DFT results

## FeCoB (space group P4/mbm)
revTPSS results
magnetic moment: 1.04 Bohr magnetons per atom

## BaPtTe$_2$ (space group P4/mbm)
r²SCAN results
magnetic moment: 0.00 Bohr magnetons per atom

## LaNiInRuO6 (space group P21/c)
r2SCAN+U results
magnetic moment: 0.00 Bohr magnetons per atom

## LaRu (space group P6$_3$/mmc)
r²SCAN results
magnetic moment: 0.00 Bohr magnetons per atom

## AgHgBr$_3$ (space group Cm)
r2SCAN+rVV10 results
magnetic moment: 0.00 Bohr magnetons per atom

## niobium hemicarbide (space group Pnma)
r²SCAN results
magnetic moment: 0.00 Bohr magnetons per atom

## NaTiHg (space group P$\bar{1}$)
r²SCAN results
magnetic moment: 0.00 Bohr magnetons per atom

## HgNiO3 (space group R-3c)
r²SCAN results
magnetic moment: 0.00 Bohr magnetons per atom

## Mo4RhB4 (space group C2/m)
r²SCAN results
magnetic moment: 0.00 Bohr magnetons per atom

## TiTa$_4$B$_6$ (space group Cmmm)
r²SCAN results
magnetic moment: 0.00 Bohr magnetons per atom

## Ni3Pd4Cu (space group P4mm)
r²SCAN results
remark: the magnetic order is undecided
magnetic moment: 0.41 Bohr magnetons per atom

## Lu2VMnC3 (space group Cm)
PBEsol results
remark: the magnetic order is undecided
magnetic moment: 0.00 Bohr magnetons per atom